crystal & space group & method & result \\
\hline
YbKP2O7 & P21/c, No. 14 & DFT-r2SCAN & electrons per atom (filled shells, K 3p) 6.0; band centre from the valence band top (filled shells, K 3p) -11.72 eV; electrons per atom (filled shells, Yb 5d) 1.2; band centre from the valence band top (filled shells, Yb 5d) -3.83 eV; electrons per atom (filled shells, Yb 4f) 13; band centre from the valence band top (filled shells, Yb 4f) -1.27 eV \\
AlZr4Ge7 & I-4m2, No. 119 & DFT-r2SCAN & nearest neighbours (Ge–Ge) 2.63 Å; nearest neighbours (Al–Ge) 2.69 Å; nearest neighbours (Zr–Ge) 2.74 Å \\
BaCaO2H2Cl2 & P3m1, No. 156 & DFT-HSE06 & calculated band gap 6.5 eV \\
C12H14CaN8 & P21/c & DFT-HSE06 & calculated least direct gap 5.27 eV; calculated band gap with spin-orbit coupling 5.21 eV \\
Sn5Tl4S12 & P-1, No. 2 & r2SCAN+rVV10 & mean Bader basin volume (Tl) 31.1 Å³; mean Bader basin volume (Sn) 15.9 Å³; mean Bader basin volume (S) 27.6 Å³ \\
AlY3S6 & Cmc21, No. 36 & DFT-r2SCAN & shear modulus 32.7 GPa; Young's modulus 84.8 GPa; Poisson ratio 0.30; density 3.53 g/cm³; hydrostatic bulk modulus 69.5 GPa; universal anisotropy index 0.47 \\
RuRhO4 & I41md, No. 109 & DFT-r2SCAN & absorption of a small sphere in water (400 to 700 nm) 19 μm²/μm³; absorption of a small sphere in water (700 to 1350 nm) 9.7 μm²/μm³ \\
Tm2BaSe4 & Pnma, No. 62 & r2SCAN+rVV10 & electrons per atom (filled shells, Ba 5p) 6.0; band centre from the valence band top (filled shells, Ba 5p) -12.48 eV; electrons per atom (filled shells, Tm 5d) 1.8; electrons per atom (filled shells, Se 4p) 4.9; band centre from the valence band top (filled shells, Se 4p) -1.92 eV \\
Mg7Ag12Ga & R3m & DFT-r2SCAN & volume 18 Å³ per atom \\
IrNi3La2Ge4 & P4mm, No. 99 & DFT-r2SCAN & width of hyperbolic range 0.00 eV; mean interband ε2 from 800 to 2500 nm 37 \\
BaO2F & Cm, No. 8 & DFT-r2SCAN & calculated least direct gap 0.47 eV \\
Fe13Si2 & P-1 & DFT-r2SCAN & calculated band gap 0.0 eV \\
AgAsSe2 & R-3m, No. 166 & DFT-r2SCAN & distance to the next valence band 0.59 eV \\
Rb2Mn2C12O12·2H2O & P21/c, No. 14 & r2SCAN+rVV10 & energy above hull 123 meV/atom; cohesive energy 5.56 eV/atom; density 2.88 g/cm³ \\
C12H10ClFN2O2 & P-1, No. 2 & r2SCAN+rVV10 & gap slope with pressure -32.8 meV/GPa; calculated gap slope with log volume 0.37 eV; calculated least direct gap slope with log volume 0.82 eV; hydrostatic bulk modulus 11.3 GPa \\
Ru4CrTa5 & P4/mmm, No. 123 & DFT-r2SCAN & net spin moment (with spin-orbit coupling) 0.50 μB per formula unit \\
CrNaRb2OF5 & Fmm2, No. 42 & r2SCAN+U shifted to the HSE06 gap & refractive index at 589 nm (along a) 1.55; refractive index at 589 nm (along b) 1.53; refractive index at 589 nm (along c) 1.72 \\
Fr2EuF4 & I4/mmm & DFT-r2SCAN & mean Bader charge (Fr) 0.89 e; mean Bader charge (Eu) 1.71 e; mean Bader charge (F) -0.87 e \\
YMn2Al & Pmc21 & DFT-r2SCAN & mean Bader charge (Y) 1.51 e; mean Bader charge (Mn) -0.49 e; mean Bader charge (Al) -0.54 e \\
In3PtMg12 & P4/mmm, No. 123 & DFT-r2SCAN & volume 21 Å³ per atom \\
TiPd6Zn5 & P2/m & DFT-r2SCAN & states at the Fermi level per eV per atom of its element (Ti 3d) 1.46; states at the Fermi level per eV per atom of its element (Pd 4d) 0.15; states at the Fermi level per eV per atom of its element (Zn 3d) 0.006 \\
NaRhF4 & P21/c & r2SCAN shifted to the HSE06 gap & refractive index at long wavelengths 1.70; electronic permittivity 2.90; refractive index at 589 nm 1.75; birefringence at long wavelengths 0.077; birefringence at 589 nm 0.113; Abbe number 16 \\
Ir2MoTa & P4/mmm, No. 123 & DFT-r2SCAN & interband ε2 (3 eV) 26; interband ε2 (5 eV) 15 \\
NbTi2Sc & P4/mmm, No. 123 & DFT-r2SCAN & mean Bader basin volume (Sc) 14.7 Å³; mean Bader basin volume (Ti) 18.6 Å³; mean Bader basin volume (Nb) 25.8 Å³ \\
MgPd2Bi & P4/mmm & DFT-r2SCAN & wavelength (dip in reflectance) 740 nm; reflectance (dip in reflectance) 60 % \\
AgTmTe2 & P-3m1, No. 164 & r2SCAN+rVV10 & band centre from the valence band top (filled shells, Te 5p) -2.77 eV \\
Hf2NpLi3S6 & C2/m, No. 12 & DFT-r2SCAN & states at Fermi level with spin-orbit coupling 0.26 per eV per atom \\
MnWNb2 & P4/mmm, No. 123 & DFT-r2SCAN & electrons per atom (filled shells, Nb 4d) 4.3; band centre from the Fermi level (filled shells, Nb 4d) -2.28 eV; electrons per atom (filled shells, W 5d) 5.0; band centre from the Fermi level (filled shells, W 5d) -2.23 eV; electrons per atom (filled shells, Mn 3d) 5.7; band centre from the Fermi level (filled shells, Mn 3d) -2.20 eV \\
Rb2Cd3(SO4)3(OH)2·2H2O & Cmc21, No. 36 & r2SCAN shifted to the HSE06 gap & refractive index at 589 nm (along a) 1.62; refractive index at 589 nm (along b) 1.60; refractive index at 589 nm (along c) 1.61 \\
Pt2La3Si2N3 & I4/mmm, No. 139 & DFT-r2SCAN & states at Fermi level with spin-orbit coupling 0.37 per eV per atom; cohesive energy with spin-orbit coupling 5.94 eV/atom \\
GaZn4Ag & C2/m, No. 12 & DFT-r2SCAN & states at the Fermi level per eV per atom of its element (Ag 4d) 0.046; states at the Fermi level per eV per atom of its element (Zn 3d) 0.008; states at the Fermi level per eV per atom of its element (Ga 4s) 0.075; states at the Fermi level per eV per atom of its element (Ga 4p) 0.37 \\
Sc8GaSn2 & C2/m & DFT-r2SCAN & electrons per atom (filled shells, Sc 3d) 1.9; band centre from the Fermi level (filled shells, Sc 3d) -1.20 eV; electrons per atom (filled shells, Ga 4s) 1.3; band centre from the Fermi level (filled shells, Ga 4s) -6.70 eV; electrons per atom (filled shells, Ga 4p) 2.9; band centre from the Fermi level (filled shells, Ga 4p) -2.00 eV \\